We ran HSE06+D3(BJ) on monoclinic ordered Al0.5Ga0.5GeSe (P2/m) (remark: doubtful: it includes the strain energy of another functional's geometry) and found that its ΔH_mix relative to GaGeSe (R-3m) and AlGeSe (R-3m) is -3.057 meV atom⁻¹.